Compound & System & Method & Remark & Result \\
\hline
amorphous In-Ga-Zn-O (In:Ga:Zn = 2:3:1) & metal atom (of those within 4 Å) whose 1s level changes most at interstitial H (charge +1) & LAK on r²SCAN geometries & such values missed their lab check, which had only other elements; a learned potential made the glass; some sites aren't minima in HSE06; some sites include a lasting rearrangement of the glass & absolute value of C_Q(¹¹⁵In), averaged over 12 In-occupied sites 217 MHz; ¹¹⁵In nuclear quadrupole coupling constant C_Q (absolute value, minimum over 12 indium sites) 83 MHz; highest absolute value of C_Q(¹¹⁵In) across 12 sites occupied by indium 492 MHz; 1σ scatter of absolute ¹¹⁵In C_Q values over 12 sites occupied by In 115 MHz; unsigned ¹¹⁵In QCC (C_Q), avg. of the 3 sites with In–O CN of 5 357 MHz; unsigned ¹¹⁵In QCC (C_Q), avg. of the 8 sites with In–O CN of 6 164 MHz \\
InGaZnO$_4$ in the amorphous state & nearest metal to an H on metal at interstitial H (charge -1) & HSE06 on r²SCAN geometries & such values missed their lab check, which had only other elements; a learned potential made the glass; some sites include a lasting rearrangement of the glass; most sites probably have a lower form & absolute value of C_Q(¹¹⁵In), averaged over 17 In-occupied sites 240 MHz; ¹¹⁵In nuclear quadrupole coupling constant C_Q (absolute value, minimum over 17 indium sites) 118 MHz; highest absolute value of C_Q(¹¹⁵In) across 17 sites occupied by indium 441 MHz; 1σ scatter of absolute ¹¹⁵In C_Q values over 17 sites occupied by In 92 MHz; mean abs(C_Q) of ¹¹⁵In over 9 sites coordinated by 4 O and 1 H 267 MHz \\